First-principles data

Task: estimate the r2SCAN result for hexagonal Ta<sub>3</sub>S<sub>4</sub> (space group P6<sub>3</sub>/m).
Answer: formation energy -1.14 eV per atom

Q: What does LDA give for the point defect I<sub>Te</sub> in monoclinic ordered Cd<sub>0.5</sub>Zn<sub>0.5</sub>Se<sub>0.75</sub>Te<sub>0.25</sub> (space group C2) (1 out of 4) (remark: doubtful: it includes the strain energy of another functional's geometry)?
A: The substitution energy is 0.51 eV.

Task: estimate the r2SCAN+SOC result for a (110)-oriented surface of tetragonal Mg<sub>3</sub>Zn<sub>2</sub>Sn (space group P4/mmm) (9.4 Å slab) (remark: doubtful: it includes the strain energy of another functional's geometry).
Answer: surface energy 0.65 J/m²

Task: estimate the HSE06 result for the point defect V<sub>S</sub><sup>×</sup> (site 2 of 5) in rhombohedral ordered Hg<sub>0.25</sub>Zn<sub>0.75</sub>S<sub>0.625</sub>Se<sub>0.375</sub> (space group R3m) (supercell of 48 atoms).
Answer: computed widest gap near the Fermi level 0.904 eV and computed gap between filled and empty levels 0.904 eV

Task: estimate the PET-OMAD-S (machine-learned potential) result for orthorhombic TiPSe (space group Immm) (remark: without LO-TO splitting).
Answer: highest zone-center phonon frequency 361 cm⁻¹

Q: What does EAM (force field) give for monoclinic Ag<sub>4</sub>Cu<sub>2</sub>Ni<sub>3</sub> (space group Cm)?
A: The transverse speed of sound in a polycrystal is 1.695 km/s and the elastic Debye temperature is 234.5 K.

Task: estimate the BLYP result for a (001)-oriented surface of monoclinic LaBiO<sub>4</sub> (space group C2/c) (4.1 Å slab).
Answer: ionization potential 5.63 eV

Q: What does r2SCAN+D3(BJ) give for a (110)-oriented surface of tetragonal Zr<sub>4</sub>AuIn<sub>3</sub> (space group P4/mmm) (6.6 Å slab) (remark: doubtful)?
A: The density of states within about 0.2 eV of the Fermi level is 0.906 states/eV per atom.